Simulation summary

a-SiO2 (4.1 OH/nm²), reaction Ru(acac)2(CO)2 → Ru(acac)2(CO)* + CO (Ru(acac)2(CO)2 = bis(acetylacetonato)dicarbonylruthenium) at a full inhibitor layer of (dimethylamino)trimethylsilane (bound by SiMe3(NMe2) + H* → SiC3H9* + C2H7N; 2.8 per nm²), surface cell area 1.45 nm² by optB88-vdW//r2SCAN+rVV10 (remark: not checked against measurements; a higher saddle may lie on the way; from a constrained structure, not a true saddle; one patch of a glass that a learned potential made; the slab has a lower form) -> apparent barrier (transition state vs. separated reactants) 2.04 eV, activation barrier relative to the adsorbed state 3.20 eV, shift of the transition-state energy by the inhibitor, inhibited less uninhibited surface, each at its best site 1.58 eV
amorphous Si3N4 with 4.3 NH2 and 4.3 NH per nm², reaction N-H* + HfCl4 → N-HfCl3* + HCl at a full inhibitor layer of benzoic acid (bound by PhCOOH + NH2* → C7H5O2* + NH3; 4.3 per nm²), less one molecule per cell,, 1.16 nm² cell by ωB97M-V//r2SCAN+rVV10 (remark: not checked against measurements; its edge-sharing tetrahedra may be unusually reactive; one patch of a glass that a learned potential made; the slab has a lower form) -> apparent barrier (transition state vs. separated reactants) 0.87 eV, activation barrier relative to the adsorbed state 1.60 eV, shift of the transition-state energy by the inhibitor, inhibited less uninhibited surface, each at its best site 2.20 eV, reaction energy to the adsorbed products, relative to the separated reactants 0.70 eV, ΔEr for non-interacting reactants going to non-interacting products 0.34 eV
Ru(0001) (clean surface), reaction Mo(PhEt)2 → C16H19Mo* + H* (by C-H scission; Mo(PhEt)2 = bis(ethylbenzene)molybdenum), surface cell area 1.01 nm² by r2SCAN+rVV10 (remark: this method missed its lab check on barriers; a structure isn't fully relaxed; crowded by its periodic images) -> apparent barrier (transition state vs. separated reactants) -3.04 eV
bare W(110), reaction [C5H14NSi]* + SiH(NMe2)3 → NMe2* + [C5H14NSi]SiH(NMe2)2* (SiH(NMe2)3 = tris(dimethylamino)silane) at a full inhibitor layer of (dimethylamino)trimethylsilane (bound by SiMe3(NMe2) → SiC5H14N* + ½ H2; 2.0 per nm²), 1.48 nm² cell by optB88-vdW//r2SCAN+rVV10 (remark: not checked against measurements; from a constrained structure, not a true saddle) -> apparent barrier (transition state vs. separated reactants) 3.31 eV, activation barrier relative to the adsorbed state 4.18 eV
non-crystalline SiCN hydrogenated to 21 at.% H (cell formula Si46N32C26H28), reaction Si-N + HF → Si-F + H-N of one molecule with one Si-N bond, one site chosen for a low TS energy: bond length 1.81 Å, Si under attack bound to 2 N and 2 C, departing N bound to 3 Si at 95° and 130° from the bond by r2SCAN on r2SCAN+rVV10 geometries (remark: barely checked against measurements; the glass is a bond-switching model; this glass's gap and easiest reactions may be those of defects; probably about 0.2 eV too low, to judge by coupled cluster on molecules; the highest of 2 saddles) -> transition state energy ETS (referenced to the free gas and pristine glass) -0.03 eV, ETS − E(lowest state of the molecule beside the bond) 0.11 eV
a-HfO2 (6.7 OH/nm²), reaction [C6H5S]* + HfCl4 → Cl* + [C6H5S]HfCl3 at a full inhibitor layer of benzenethiol (bound by PhSH + OH* → C6H5S* + H2O; 4.2 per nm²), surface cell area 1.19 nm² by ωB97M-V//r2SCAN+rVV10 (remark: not checked against measurements; one patch of a glass that a learned potential made; other bonds change too) -> apparent barrier (transition state vs. separated reactants) -0.08 eV, activation barrier relative to the adsorbed state 0.75 eV, ΔEr for non-interacting reactants going to non-interacting products 0.25 eV
clean TiN(100), reaction [C4H9S]* + W(CO)6 → [C4H9S]W(CO)5* + CO at a full inhibitor layer of butanethiol (bound by BuSH → C4H9S* + ½ H2; 5.6 per nm²), surface cell area 1.78 nm² by r2SCAN+rVV10 (remark: not checked against measurements; from a constrained structure, not a true saddle; the reference layer relaxed to a lower form) -> apparent barrier (transition state vs. separated reactants) 4.73 eV
bare Mo(110), reaction MoCp2H2 → MoH(C5H5)2* + H* (MoCp2H2 = bis(cyclopentadienyl)dihydridomolybdenum) at a full inhibitor layer of aniline (bound by aniline → C6H6N* + ½ H2; 2.6 per nm²), 1.54 nm² cell by rev-vdW-DF2//r2SCAN+rVV10 (remark: not checked against measurements; a spectator ligand has slipped on or left its metal; from a constrained structure, not a true saddle; the inhibitors move aside, over an unknown barrier) -> apparent barrier (transition state vs. separated reactants) 2.59 eV, activation barrier relative to the adsorbed state 3.27 eV, shift of the transition-state energy by the inhibitor, inhibited less uninhibited surface, each at its best site 5.50 eV
Al2O3 (amorphous), reaction Al-O + NH3 → Al-NH2 + H-O of one molecule with one Al-O bond, reaction at one typical 1.91 Å bond, where the attacked Al has 5 O ligands and the departing O binds 4 Al at 91°, 92° and 156° to that bond by rev-vdW-DF2 on r2SCAN+rVV10 geometries (remark: barely checked against measurements; a learned potential made the glass; other bonds change too; probably about 0.2 eV too low, to judge by coupled cluster on molecules; the search is unsure in glasses with a metal; the attacked bond doesn't fully break) -> transition state energy ETS (referenced to the free gas and pristine glass) 2.64 eV
carbon-doped oxide (SiCOH) with one CH3 for every three Si (amorphous Si30C10O55H30 model), reaction Si-O + H2O → Si-OH + H-O of one molecule with one Si-O bond, site selected for a low-energy activated complex, Si–O distance 1.64 Å, first shell of 3 O and 1 C for the attacked Si and 2 Si for the leaving O, Si–O–Si = 124° by r2SCAN on r2SCAN+rVV10 geometries (remark: barely checked against measurements; the glass is a bond-switching model; probably about 0.2 eV too low, to judge by coupled cluster on molecules) -> transition state energy ETS (referenced to the free gas and pristine glass) 0.75 eV, ETS − E(lowest state of the molecule beside the bond) 1.10 eV
wurtzite-structure (B4) CoO(0001) with 5.7 bridging OH per nm², standing in for the native oxide of cobalt, reaction Ru(EtCp)2 → C14H17Ru* + H* (by C-H scission; Ru(EtCp)2 = bis(ethylcyclopentadienyl)ruthenium) at a full inhibitor layer of butanethiol (bound by BuSH + OH* → C4H9S* + H2O; 5.7 per nm²), surface cell area 1.40 nm² by r2SCAN+rVV10 (remark: not checked against measurements; from a constrained structure, not a true saddle) -> apparent barrier (transition state vs. separated reactants) 6.00 eV, activation barrier relative to the adsorbed state 6.52 eV, shift of the transition-state energy by the inhibitor, inhibited less uninhibited surface, each at its best site 5.90 eV
a-Ta2O5 (4.7 OH/nm²), reaction O-H* + Ru(EtCp)2 → O-Ru(EtCp)* + EtCpH (Ru(EtCp)2 = bis(ethylcyclopentadienyl)ruthenium) at a full inhibitor layer of aniline (bound by aniline + OH* → C6H6N* + H2O; 3.9 per nm²), less one molecule per cell,, surface cell area 1.27 nm² by optB88-vdW//r2SCAN+rVV10 (remark: not checked against measurements; from a constrained structure, not a true saddle; one patch of a glass that a learned potential made; the slab has a lower form) -> apparent barrier (transition state vs. separated reactants) 0.07 eV, shift of the transition-state energy by the inhibitor, inhibited less uninhibited surface, each at its best site 0.23 eV
hydroxylated (-111) surface of monoclinic ZrO2, with 4.5 bridging OH groups per nm², reaction O-[C3H9Si]* + HfCl4 → O-HfCl3* + [C3H9Si]Cl at a full inhibitor layer of (dimethylamino)trimethylsilane (bound by SiMe3(NMe2) + H* → SiC3H9* + C2H7N; 3.0 per nm²), surface cell area 1.33 nm² by rev-vdW-DF2//r2SCAN+rVV10 (remark: not checked against measurements; the top may be a constrained point on the way into the layer) -> apparent barrier (transition state vs. separated reactants) 0.68 eV
Na2Si2O5 (amorphous), reaction Si-O + H2O → Si-OH + H-O of one molecule with one Si-O bond, attack on Si in one SiO4 unit, breaking a representative 1.56 Å bond to O with 1 Si and 3 Na neighbors at 112°, 113° and 144° to that bond by rev-vdW-DF2 on r2SCAN+rVV10 geometries (remark: barely checked against measurements; a learned potential made the glass; other bonds change too; probably about 0.2 eV too low, to judge by coupled cluster on molecules; the search is unsure in glasses with a metal; the attacked bond doesn't fully break; includes a lasting rearrangement of the glass) -> transition state energy ETS (referenced to the free gas and pristine glass) 1.06 eV
amorphous Si28B24N54C8H10 cell representing SiBCN with 8 at.% H, reaction B-N + H2O → B-OH + H-N of one molecule with one B-N bond, one 1.45 Å bond, chosen for its low-lying saddle point, between the attacked B (bonded to 3 N) and the leaving N (bonded to 1 H and 2 B, at 104° and 118° to the bond) by r2SCAN+rVV10 (remark: barely checked against measurements; the glass is a bond-switching model; this glass's gap and easiest reactions may be those of defects; probably about 0.2 eV too low, to judge by coupled cluster on molecules; the attacked bond doesn't fully break) -> transition state energy ETS (referenced to the free gas and pristine glass) -0.30 eV
Cu(111) (clean surface), reaction Hf(NMe2)4 → C8H23HfN4* + H* (by C-H scission; Hf(NMe2)4 = tetrakis(dimethylamido)hafnium) at a full inhibitor layer of diethyl sulfide (bound by Et2S → C4H9S* + ½ H2; 2.7 per nm²), less one molecule per cell,, surface cell area 1.48 nm² by rev-vdW-DF2//r2SCAN+rVV10 (remark: not checked against measurements) -> apparent barrier (transition state vs. separated reactants) 0.30 eV, activation barrier relative to the adsorbed state 1.15 eV, reaction energy to the adsorbed products, relative to the separated reactants -0.14 eV
HfSiO4 (amorphous), reaction Hf-O + H2O → Hf-OH + H-O of one molecule with one Hf-O bond, scission of one typical 1.98 Å bond, first shell of attacked Hf: 6 O, of departing O: 1 Si + 1 Hf, O-centered angle involving this bond 134° by rev-vdW-DF2 on r2SCAN+rVV10 geometries (remark: barely checked against measurements; a learned potential made the glass; other bonds change too; probably about 0.2 eV too low, to judge by coupled cluster on molecules; the search is unsure in glasses with a metal; the attacked bond doesn't fully break) -> transition state energy ETS (referenced to the free gas and pristine glass) 0.52 eV
glassy phosphosilicate network of composition Si32P4O74 with 0.125 P atoms per Si, reaction Si-O + H2 → Si-H + H-O of one molecule with one Si-O bond, at one Si–O–Si linkage of 156°, 1.63 Å breaking bond selected for a low-energy final state, target Si bonded to 4 O, leaving O to 2 Si by r2SCAN+rVV10 (remark: barely checked against measurements; the glass is a bond-switching model; probably about 0.2 eV too low, to judge by coupled cluster on molecules) -> transition state energy ETS (referenced to the free gas and pristine glass) 2.52 eV, ETS − E(lowest state of the molecule beside the bond) 2.29 eV
bare WC(0001), ending in W, reaction Ru(EtCp)2 → C14H17Ru* + H* (by C-H scission; Ru(EtCp)2 = bis(ethylcyclopentadienyl)ruthenium) at a full inhibitor layer of aniline (bound by aniline → C6H6N* + ½ H2; 3.4 per nm²), less one molecule per cell,, surface cell area 0.88 nm² by optB88-vdW//r2SCAN+rVV10 (remark: not checked against measurements) -> apparent barrier (transition state vs. separated reactants) -0.74 eV, shift of the transition-state energy by the inhibitor, inhibited less uninhibited surface, each at its best site 1.65 eV, reaction energy to the adsorbed products, relative to the separated reactants -1.74 eV